{"formula": "Ruddlesden-Popper Ba3Zr2S7", "sg": "I4/mmm, tetragonal", "case": "p-type carriers", "xc": "HSE06 with spin–orbit coupling", "S (600 K, doping 1e+18 cm⁻³) [uV/K]": 692, "S (600 K, doping 1e+19 cm⁻³) [uV/K]": 494, "S (600 K, doping 1e+20 cm⁻³) [uV/K]": 303, "S (600 K, doping 1e+21 cm⁻³) [uV/K]": 152}